{"formula": "zinc-blende SiGe", "sg": "F-43m", "case": "+1.5% biaxial strain in the (001) plane", "xc": "DFT (PBEsol)", "lowest optical phonon at the zone centre (negative if imaginary) [cm⁻¹]": 397.3}
{"formula": "alpha-Ga2O3", "case": "under biaxial strain of +2% in the (0001) plane", "xc": "GFN1-xTB (tight binding)", "lowest optical phonon at the zone centre (negative if imaginary) [cm⁻¹]": 71.00}
{"formula": "trigonal ZrMo2O8", "sg": "P-3m1", "case": "under biaxial strain of -0.75% in the (0001) plane", "xc": "PBE+D3(BJ)", "lowest optical phonon at the zone centre (negative if imaginary) [cm⁻¹]": 26.26, "mean electronic relative permittivity": 3.990, "long-wavelength refractive index (mean over directions)": 1.998, "birefringence (extraordinary less ordinary index)": -0.167}
{"formula": "triclinic HfTi5N6", "sg": "P-1", "xc": "MACE-MPA-0 (machine-learned potential)", "lowest optical phonon at the zone centre (negative if imaginary) [cm⁻¹]": 128.4}
{"formula": "Y2ScGaN4", "sg": "R3m", "xc": "PET-OMat-S+D3(BJ) (machine-learned potential)", "lowest optical phonon at the zone centre (negative if imaginary) [cm⁻¹]": 75.26}
{"formula": "YSc2InN4", "sg": "I4/mmm", "case": "-1.5% uniaxial strain along [110]", "xc": "DFT (PBE)", "lowest optical phonon at the zone centre (negative if imaginary) [cm⁻¹]": 44.00}
{"formula": "CaF2-type CoSi2", "xc": "DFT (PBEsol)", "lowest optical phonon at the zone centre (negative if imaginary) [cm⁻¹]": 341.3}
{"formula": "rhombohedral Na2Li2TeSe", "sg": "R3m", "xc": "SevenNet-0 (machine-learned potential)", "lowest optical phonon at the zone centre (negative if imaginary) [cm⁻¹]": 57.53}